First-principles data

Compound	System	Theory	Remark	net Rh GPC at 100 °C [atoms/nm²]
thermal ALD of Rh on Rh(111) using Rh(CH$_{2}$CHCH$_{2}$)(CO)$_{2}$ and N$_{2}$O	doses: 10 Pa for 2 s then 100 Pa for 10 s, with 5 s purges	a mean-field microkinetic model on r2SCAN+rVV10//rev-vdW-DF2 (worse than guessing on published processes)	this model missed its lab check; the model has no sink for the precursor's carbon, so any that stays limits growth; the slab's lower magnetic state isn't used; no growth of Rh, with solid C favoured; that may be false, as this functional puts deposition too far uphill	0.00